Calculated properties

With r2SCAN+rVV10, we obtain for Li on free-standing pristine 1L 1H-WSe2 under +2% biaxial strain (tensile) (activated state for permeation through the membrane) an atom–sheet distance, measured from the sheet's mid-plane of 0.37 Å, a net Bader charge of Li of 0.80 e, an atomic moment of lithium by Hirshfeld analysis of 0.03 μ_B, a M_tot of 1 μ_B, a nearest-neighbour Li–W distance of 2.31 Å and a nearest-neighbour Li–Se distance of 2.31 Å. Calculations on one gold atom on an unsupported, defect-free monolayer of 1T-ZrS2 (at the preferred binding site) with r2SCAN+rVV10 yield an atom–sheet distance, measured from the sheet's mid-plane of 2.00 Å, a net Bader charge of Au of 0.08 e, a nearest-neighbour Au–S distance of 2.39 Å and a nearest-neighbour Au–Zr distance of 2.98 Å. With r2SCAN+rVV10, we obtain for one Cd atom on a free-standing octahedral (1T) SnS2 monolayer missing one S atom from the upper face and a nearest S atom from the lower face (activated state for permeation through the membrane) an atom–sheet distance, measured from the sheet's mid-plane of 0.21 Å, a net Bader charge of Cd of 0.52 e, an atomic moment of cadmium by Hirshfeld analysis of 0.00 μ_B, a M_tot of 0.0 μ_B, a nearest-neighbour Cd–S distance of 2.51 Å and a nearest-neighbour Cd–Sn distance of 2.67 Å.